Calculated properties

When the nitrogen-iron pair (N_i–Fe_Ga) in wurtzite gallium mononitride (charge -1, spin 3/2, about Cs symmetry, nucleus: Ga with 4 N at 1.89 to 1.96 Å, 3.19 Å from the atom with the most spin, mean of 2 alike) is calculated with PBEsol on HSE06 geometries (remark: the isotropic part lacks core polarization), the gallium-69 contact hyperfine constant is 14.2 MHz and the axial hyperfine coupling constant b of ⁶⁹Ga (with A∥ = a + 2b) is -0.66 MHz.

When near-interface C_O plus H in an a-Al2O3/a-InGaZnO4 stack (2.8 Å deep in a-InGaZnO4, measured from interface 1) is calculated with hybrid DFT (HSE06) (remark: one site in one model; includes a wider rearrangement of the stack; an unsure charge correction; the passivant doesn't stay bonded at the defect; its depth differs with its charge; not checked against measurements), the H binding energy relative to interstitial H 4.7 Å into a-InGaZnO4, positive if bound, E_F at the VBM of a-InGaZnO4 is -0.56 eV, the energy to release H to an interstitial site 4.7 Å into amorphous InGaZnO4, Fermi level at mid-gap of amorphous InGaZnO4 is -0.56 eV and the E_b (positive if bound) vs. interstitial H 4.7 Å into amorphous InGaZnO4, E_F at the conduction band minimum of amorphous InGaZnO4 is -0.56 eV.

We ran ωB97M-V//ωB97X-D3(BJ) on the gas-phase dissociation SMe⁺ (rearranged) → CH3⁺ + S (parent molecule: methanethiyl radical) (remark: not checked against measurements) and found that its energy of dissociation at 0 K is 5.06 eV.

When randomly placed Al vacancies in Al3Y (P63/mmc, hexagonal) (mean over directions with stationary atoms, defect-to-lattice-site ratio 6.2:100, or 8% of the aluminum positions) is calculated with LDA + Kubo-Greenwood on PBEsol geometries, the residual resistivity ρ_0 is 89.6 μΩ·cm and the ratio of residual resistivity ρ_0 to defect content is 14 μΩ cm per % of sites.

We ran DD-PBE0 on HSE06 geometries on Al on B's site next to Be on B's site in h-BN (P63/mmc) (at the measured lattice, charge +1, spin 1, about C1 symmetry) and found that its spin population summed over all Al atoms is 0.00 electrons, its spin population summed over all B atoms is -0.06 electrons, its spin population summed over all Be atoms is 0.00 electrons and its spin population summed over all N atoms is 2.06 electrons.

We ran r2SCAN+rVV10 on the band of the Si-O stretch of OH bonded to Si (mixed with the bend of OH bonded to Si; motion of the slab's own bonds; 5 modes per cell) at the reacting site before the step O-H* + SiH3(NiPr2) → O-SiH3* + HNiPr2 on SiO2(101) (α-cristobalite, 4.9 single silanols/nm²) (1.6 nm² per periodic cell) (remark: such values missed their lab check in r2SCAN+rVV10) and found that its position of the band's lowest-lying mode in the harmonic approximation is 891 cm-1 and its max. harmonic freq. in the band is 957 cm-1.

We ran r2SCAN+rVV10 on the band of the rock of CH3 bonded to C (mixed with the twist of CH2 bonded to C and Ir; twist of CH2 bonded to C and Zn; the highest in wavenumber of 3 such; 2 modes per cell) at the reacting site after the step ZnEt2 → ZnEt* + Et* on clean Ir(111) (1.0 nm² per periodic cell) (remark: such values missed their lab check in r2SCAN+rVV10; noisy force constants; the product may have lower forms) and found that its intensity-weighted average harmonic wavenumber is 1233 cm-1 and its ω_harm (D in place of H) is 969 cm-1.

We ran PBE0-D3(BJ)/SMD//B3LYP-D4 on the aqueous oxidation of the Ge-Ge bond of GeH(OH)2-GeH3 (a cluster model of germanium) by H2O2 with HF (3 further explicit waters, etchant at 1 mol/L, its parts already together, multistep oxidation) (remark: this method missed its lab check; ωB97M-V's barriers for Ge and SiGe are far above those from measured etch rates) and found that its maximum Gibbs energy rise from the reactants or any minimum to a later transition state at 25 °C is 109.8 kJ/mol and its log10 of the reaction rate per bond in 1/s from the Eyring equation at 25 °C with the preassociated etchant complex at 1 M is -6.4.